Q: What does r2SCAN meta-GGA give for HfO2 [P21/c] (monoclinic baddeleyite phase, a < b < c, β = 100°, sheared on the (011) plane in the [100] direction, other stresses relaxed to zero) (remark: not checked against measurements; the functionals may not fail in the same way; the crystal gives way abruptly)?
A: The engineering shear strain γ at the ideal shear strength is 11.8 %.

Q: What does r2SCAN meta-GGA give for platinum at the Σ9 (114)[1-10] symmetric tilt grain boundary in bcc molybdenum (one solute per 0.84 nm² of boundary area) (remark: only its sign was checked against measurements)?
A: The solute-induced change in the work of separation per solute atom in the Rice-Wang model, lowest-energy site on either fracture surface (negative = embrittling) is -0.36 eV and the change in work of separation per unit area (solute at its most stable site on either fracture surface) is -0.07 J/m^2.

Task: estimate the detailed balance with unit sticking on optB88-vdW//rev-vdW-DF2 result for N(CH3)3(ads) on Cu(111) (remark: the same calculation in rev-vdW-DF2 missed its lab check on binding energies).
Answer: log10 of the desorption rate constant in s⁻¹ at 200 °C 7.6, log10 of the desorption rate constant in s⁻¹ at 300 °C 9.1 and log10 of the desorption rate constant in s⁻¹ at 400 °C 10.1

Q: What does RPBE on rescaled rev-vdW-DF2 geometries give for substitutional Pt at the Ru site 4.3 Å below the Al-terminated RuAl(100) surface (remark: the same calculation in rev-vdW-DF2 missed its lab check on pure metals)?
A: The Pt_Ru defect formation energy with chemical potentials from solid Pt and solid Ru is -1.33 eV.

Task: estimate the PBEsol ΔSCF on r2SCAN+rVV10 geometries result for a C atom (bonded to 3 H and N; one of 2 alike) of intact adsorbed SiMe3(NMe2) on bare MgO (100) substrate (surface coverage 0.71 nm⁻²) (remark: its lab check passed, but had no case like this).
Answer: EB(C 1s) (adsorbate-free surface E_vac = 0, calibrated to one experimental line) 290.52 eV

Task: estimate the PBEsol (partly with r2SCAN force constants) + T-matrix and Boltzmann transport result for Mo_i in 4H-SiC [P63mc] (4H polytype, neutral charge state, defect concentration 1 × 10²⁰ cm⁻³) (remark: the same calculation in r2SCAN missed its lab check; from a small supercell, whose images affect the defect strongly; the force constants are rough).
Answer: phonon thermal conductivity normal to the c-axis at 300 K 145 W m-1 K-1 and lattice contribution to the thermal conductivity in the c direction at 300 K 134 W m-1 K-1

Q: What does ωB97X-D3(BJ) give for the reactant complex (RC) for the ligand-exchange reaction PtF6 + AlH(CH3)2 → PtHF5 + Al(CH3)2F in the gas phase (in the S = 1 spin state)?
A: The entropy minus the summed entropies of the isolated reactants, all at 1 bar and 298 K is -132.2 J/(mol K), the F···Al separation in the additional bonding contact between the reactants is 1.82 Å, the F-Al Mayer bond order (extra bond between the reactants) is 0.67, the Hirshfeld group charge Q of the atoms originating from the first reactant is -0.60 e and the total spin population on the atoms of the first reactant is 0.04.

Task: estimate the r2SCAN+rVV10 result for the etch step (*Si)(*SiH)2SiH + H2O(g) + H2O(g) → (*Si)(*SiH)SiH(OH) + *SiH2 + H2O(g) (H2O breaking the Si-Si chain bond, with a second H2O as the proton's relay) on H/Si(110) at a coverage of one H on every top-layer Si atom (supercell cross-section 1.25 nm²) (remark: this method missed its lab check on barriers; a lower path may exist).
Answer: activation energy Ea with respect to the adsorbed reactant state 1.92 eV, ETS (relative to separated reactants) 1.40 eV and reverse activation barrier with respect to the adsorbed final state 1.53 eV